Simulation summary

1. InAl₅ (space group P2/m): LDA density of states N(E) averaged over approximately E_F ± 0.4 eV 0.386 states/eV per atom
2. Co(001) (space group Fm-3m), t_film = 5.2 Å: LDA (remark: doubtful: it includes the strain energy of another functional's geometry) γ_surf 3.3 J/m²; vs expt.: Co (Fm-3m): mean surface energy 2.282 J/m² (high temperature, near melting point)
3. NaHg₂SI (space group P4/mmm): WC (remark: doubtful: the cell and its end members may not have kept one structure) enthalpy of mixing ΔH_mix from the Pm-3m end members Na₃SI and Hg₃SI -53.67 meV atom⁻¹
4. CoNiRu (space group Imm2), (010) surface, 7.1 Å film: PET-OMat-S (machine-learned potential) γ_surf 2.6 J/m²
5. GaS (space group R-3m), 2D sheet, thickness of 2 layers: vdW-DF electron affinity 3.5 eV
6. CdZn3S3Se (space group Cm): PBEsol volume per atom 21 Å³ per atom
7. Cd4S2SeTe (space group Cm), (010) surface, 8.6 Å film: r2SCAN γ_surf 0.3 J/m²
8. rock-salt LaSe (space group Fm-3m), (110) surface, 10.6 Å film: MACE-MPA-0 (machine-learned potential) γ_surf 0.8 J/m²
9. monoclinic NaOH: PBEsol min. internuclear distance 0.976 Å
10. Bi₂SSeTe (space group R3m), 2D sheet, thickness of 2 layers: PBE+D3(BJ) theoretical smallest direct gap 0.533 eV
11. SnGe (space group P3m1), manganese incorporated on the tin sublattice (site 3 of 4), substitution level 1/16: LDA (remark: doubtful: the moment doesn't fit the electron count, so bands are partly filled on this k-mesh) total magnetic moment per cell 4.526 Bohr magnetons, largest single-site spin moment (m_max) 4.064 Bohr magnetons
12. Al₁₃Os₄ (space group C2/m), gallium incorporated on the aluminum sublattice (site 7 of 7), 3.85% Ga substitution: PBE density of states N(E) averaged over approximately E_F ± 0.4 eV 0.254 states/eV per atom